Simulation summary

BaYCuSe3 (Cmcm, no. 63) (-3% biaxial strain in the (001) plane) was studied in DFT (r2SCAN), where its lowest optical phonon at the zone centre (negative if imaginary) equals 51.19 cm⁻¹, its mean electronic relative permittivity equals 6.917 and its long-wavelength refractive index (mean over directions) equals 2.630.